| formula | case | functional | remark | result |
|---|---|---|---|---|
| low-density amorphous structure of InGaZnO$_{4}$ at 4.75 grams per cubic centimetre | O atom (bonded to 1 In and 2 Ga; 1.83 Å from the defect) at an O vacancy (charge +2; the missing O was bonded to 2 In and 1 Ga; nearest metals Ga at 1.7 Å, In at 2.5 Å, In at 2.7 Å, Zn at 3.1 Å and In at 3.4 Å) | LAK on r2SCAN geometries | such values missed their lab check; a learned potential made the glass | quadrupole coupling C_Q of ¹⁷O 5.34 MHz |
| amorphous In-Ga-Zn-O (In:Ga:Zn = 1:2:1) | O atom (bonded to 2 Ga and 1 Zn at 1.80 to 2.02 Å), defect-free, quenched sample 3 | HSE06 on r2SCAN geometries | such values missed their lab check; a learned potential made the glass | quadrupole coupling C_Q of ¹⁷O 5.12 MHz |
| amorphous In-Ga-Zn-O (In:Ga:Zn = 3:2:1) | O atom (bonded to 3 In and 1 Zn at 1.94 to 2.41 Å), defect-free, quenched sample 2 | LAK on r2SCAN geometries | such values missed their lab check; a learned potential made the glass | quadrupole coupling C_Q of ¹⁷O 2.27 MHz |
| amorphous In-Ga-Zn-O (In:Ga:Zn = 4:1:1) | O atom (bonded to 3 In and 1 Ga; 3.85 Å from the defect) at interstitial H (charge -1; as a hydroxyl; nearest metals Zn at 2.3 Å, Ga at 2.5 Å, In at 2.5 Å, Zn at 2.7 Å and Ga at 2.8 Å) | r²SCAN | such values missed their lab check; a learned potential made the glass; it may ionize in a larger cell; metals trap two of the electrons, and in HSE06 such forms are almost never as stable as charge +1 | quadrupole coupling C_Q of ¹⁷O 1.91 MHz; field-gradient asymmetry η 0.86 |